Computed values

| compound | method | remark | valence offset (film less substrate) [eV] | conduction offset (film less substrate) [eV] |
|---|---|---|---|---|
| rhombohedral B6As(01-12) covered by hexagonal WS2(0001) | r2SCAN+rVV10 with HSE06 band edges | - | 1.80 | -0.0857 |
| tetragonal SnO2(100) covered by MoSi2-type OsAl2(001) | r2SCAN+rVV10 with HSE06 band edges | - | 2.95 | 1.13 |
| Immm Na2PtO2(001) on R-3m RbPrSe2(0001), fit 3 | r2SCAN+rVV10 with HSE06 band edges | 4f levels left out | 0.501 | 1.17 |
| cubic BaSnO3(100) covered by monoclinic XeF4(11-1), lattice match 2 | r2SCAN+rVV10 with HSE06 band edges | - | -2.06 | 0.00558 |
| Fm-3m PbSe(110) on F-43m InAs(110), fit 3 | r2SCAN+rVV10 with HSE06 band edges | - | -0.0505 | -0.0306 |
| P-3m1 SrMg2Sb2(10-11) on I4/mmm Ca4P2O(001) | r2SCAN+rVV10 with HSE06 band edges | - | 0.848 | 0.107 |
| Pbcm CaNb2O4(010) on Cmcm Ta3N5(001) | r2SCAN+rVV10 with HSE06 band edges | - | 1.80 | 1.65 |
| tetragonal AgGaS2(101) covered by cubic Mg3NF3(100) | r2SCAN+rVV10 with HSE06 band edges | - | -0.770 | 2.44 |
| cubic SrF2(110) covered by cubic Ba2MgWO6(110) | r2SCAN+rVV10 with HSE06 band edges | - | 3.65 | -1.14 |
| Pnma Sr2Sn(100) on I-4 ZnGa2S4(100) | r2SCAN+rVV10 with HSE06 band edges | - | 2.83 | -0.216 |
| orthorhombic Ba5Sb4(001) covered by cubic NaCl(100), lattice match 2 | r2SCAN+rVV10 with HSE06 band edges | - | -5.10 | 0.875 |
| Fm-3m CrN(100) on I4/mcm KN3(112) | r2SCAN+rVV10 with HSE06 band edges | - | 2.16 | -1.74 |